DFT results

LDA predicts that a V_Sn (q = 0) center (site 1 of 2) in beta-LiSn in I4₁/amd, #141 (24 atoms/cell) has a mean density of states in a window of roughly ±0.4 eV centred on E_F of 0.324 states/eV per atom.